DFT results

gas-phase reaction SbCl2 → SbCl + Cl by r²SCAN-D4//PBE0-D3(BJ) → ΔH_diss(298 K) of the bond 320.9 kJ/mol
gas-phase reaction YI → Y + I by ωB97M(2)//PBE0-D3(BJ) (remark: not checked against measurements) → ΔH_diss(298 K) of the bond 359.2 kJ/mol
gas-phase reaction Ni(CO)3(PH3) → Ni(CO)2(PH3) + CO by PBE0-D3(BJ) (remark: this method missed its lab check) → ΔH_diss(298 K) of the bond 122.0 kJ/mol, entropy change of the reaction at 298 K and 1 bar 164 J/(mol K)
gas-phase reaction CuCl(PF3) → CuCl + PF3 by CCSD(T)//PBE0-D3(BJ) → ΔH_diss(298 K) of the bond 165.0 kJ/mol
gas-phase reaction SnCl(NH2)3 → Sn(NH2)3 + Cl by PBE0-D3(BJ) → ΔH_diss(298 K) of the bond 376.1 kJ/mol, entropy change of the reaction at 298 K and 1 bar 129 J/(mol K)
gas-phase reaction Nb(NtBu)(NEt2)3 → Nb(NtBu)(NEt2)2 + NEt2 by ωB97M-V//PBE0-D3(BJ) (remark: not checked against measurements) → ΔH_diss(298 K) of the bond 344.3 kJ/mol, reaction Gibbs free energy at 298 K and 1 bar 281 kJ/mol, reaction Gibbs free energy at 500 K and 1 bar 237 kJ/mol, reaction Gibbs free energy at 700 K and 1 bar 192 kJ/mol
the gas-phase reaction HfMeCl3 → HfMeCl2 + Cl by ωB97M-V//PBE0-D3(BJ) (remark: not checked against measurements) → ΔH_diss(298 K) of the bond 523.1 kJ/mol, reaction Gibbs free energy at 298 K and 1 bar 477 kJ/mol, reaction Gibbs free energy at 500 K and 1 bar 447 kJ/mol, reaction Gibbs free energy at 700 K and 1 bar 416 kJ/mol
gas-phase reaction In(SiH3)Cl2 → In(SiH3)Cl + Cl by PBE0-D3(BJ) (remark: not checked against measurements) → ΔH_diss(298 K) of the bond 375.9 kJ/mol, entropy change of the reaction at 298 K and 1 bar 147 J/(mol K)